At the LAK level, Al1 Pb1 in P4/mmm (remark: doubtful: the cell and its end members may not have kept one structure) shows an enthalpy of mixing ΔH_mix with respect to pure Fm-3m lead and Fm-3m aluminum of 488.3 meV atom⁻¹.

At the PBEsol level, Al3Pb in Pm-3m (remark: doubtful: the cell and its end members may not have kept one structure) shows an enthalpy of mixing ΔH_mix with respect to pure Fm-3m lead and Fm-3m aluminum of 285.1 meV atom⁻¹.